Simulation summary

Cu2HgGeTe2S2 [C2]
functional: r2SCAN+rVV10
mean atomic volume: 23.6 Å3/atom

SmPdGa [Pnma]
functional: DFT-r2SCAN
mean atomic volume: 20.3 Å3/atom

scandium hafnium nitride (ScHf6N8) [Fm-3m]
functional: revTPSS
mean atomic volume: 12.0 Å3/atom

potassium silver niobium selenide (KAg2NbSe4) [Ama2]
functional: r2SCAN+rVV10
mean atomic volume: 29.1 Å3/atom

Tl2PbBi intermetallic [P4mm]
functional: DFT-r2SCAN
mean atomic volume: 31.9 Å3/atom

calcium nickel silicide (CaNi27Si26) [Pm-3m]
functional: DFT-r2SCAN
mean atomic volume: 11.2 Å3/atom

potassium molybdenum selenide (KMo3Se3) [P63/m]
functional: DFT-r2SCAN
mean atomic volume: 23.4 Å3/atom

TaTe5 [Cmcm]
functional: DFT-r2SCAN
mean atomic volume: 33.6 Å3/atom